Simulation summary

r²SCAN run on F at the Mo/TaN coincidence phase boundary, (110) plane of Mo against the N-terminated (0001) plane of WC-type TaN, most stable solute position, Γ = 1/1.05 atoms/nm², 15:14 interface supercell, twisted by 0.4°, TaN lattice strained 1.4% and -0.7% (remark: an idealized interface, with no sites tried inside the TaN) finished: distance from the F solute to the nearest Mo atom = 2.04 Å, distance from the F solute to the nearest N atom = 2.47 Å, Bader charge of solute F = -0.78 e, volume of the Voronoi polyhedron around the F solute = 11.2 Å^3